Computed values

Be2C [Fm-3m] / r2SCAN's harmonic phonons, and in part a learned potential's expansion of a structure that it relaxed and DFT didn't / band-gap ZPR with r2SCAN phonons -229 meV / ΔEg(300 K) vs. the clamped-nuclei gap (r²SCAN phonons) -240 meV / slope of Eg(T) near 300 K with phonons from r2SCAN -0.113 meV/K